gas-phase reaction Al(EtCp)Cl2 → Al(cyclo[C(CH2)CHCHCHCH])Cl2 + CH3 | a collision-limit estimate on PBE0-D3(BJ) with Lindemann falloff (remark: not checked against measurements) | log10 of the upper limit to the rate constant in s⁻¹ at 300 °C in 100 Pa of N2 -10.7
the gas-phase reaction Cu(hfac)(vtms) → Cu(hfac) + vtms, hfac: hexafluoroacetylacetonate, vtms: vinyltrimethylsilane, SiC5H12 | a collision-limit estimate on r²SCAN-D4//PBE0-D3(BJ) with Lindemann falloff (remark: not checked against measurements) | log10 of the upper limit to the rate constant in s⁻¹ at 300 °C in 100 Pa of N2 0.1
the gas-phase reaction RhH(CO)4 → RhH(CO)3 + CO | a collision-limit estimate on r²SCAN-D4//PBE0-D3(BJ) with Lindemann falloff (remark: not checked against measurements) | log10 of the upper limit to the rate constant in s⁻¹ at 300 °C in 100 Pa of N2 5.5
gas-phase reaction cyclo[CH(CH2CH3)CH2CH2CH2CH2] → cyclo[CH2CH2CH2CH2CH] + C2H5 | a collision-limit estimate on ωB97M(2)//PBE0-D3(BJ) with Lindemann falloff (remark: not checked against measurements) | log10 of the upper limit to the rate constant in s⁻¹ at 300 °C in 100 Pa of N2 -12.7